{"formula": "bare Rh(111)", "case": "ordered monolayer of the phosphonic acid C18H39O3P (R-PO(OH)2 → RPO3H* + ½ H2, R = octadecyl)", "xc": "rev-vdW-DF2", "remark": "not checked against measurements; a small difference, which magnifies errors", "differential reaction energy per molecule from 3.22 to 4.02 molecules/nm² (negative = favorable) [eV]": -3.5, "differential reaction energy per molecule from 4.02 to 4.60 molecules/nm² (negative = favorable) [eV]": -2.9}